PBEsol run on RbKZn2F6 (Fm-3m) finished: speed of sound (shear waves, polycrystal) = 2.874 km s⁻¹, Debye temperature from elastic wave velocities = 400.7 K
HSE06 run on Ag2Br2Cl4InLi (P1), on the lattice of Na2LiInBr2Cl4 finished: computed Eg (direct) = 3.051 eV
HSEsol run on CoNi5Ru4 (P2/m) (remark: doubtful) finished: volume per atom = 12 Å3/atom
GFN1-xTB (tight binding) run on B2NP (P3m1) finished: speed of sound (shear waves, polycrystal) = 7.519 km s⁻¹, Debye temperature from elastic wave velocities = 1187 K
PET-OMAD-S (machine-learned potential) run on BaPtGa3 (I4mm) finished: volume per atom = 21 Å3/atom
HSE06+D3(BJ) run on PSn (R3m) (remark: doubtful: it includes the strain energy of another functional's geometry) finished: E_f = 0.1 eV atom⁻¹
HSE06 run on MgNiO2 (I41/amd), +2% biaxial strain in the (001) plane, other dimensions held (remark: not the ground state; without LO-TO splitting) finished: maximum zone-center phonon frequency (no LO-TO splitting) = 511 1/cm
PBEsol run on BeSSe2TeZn3 (Cm) finished: εs = 10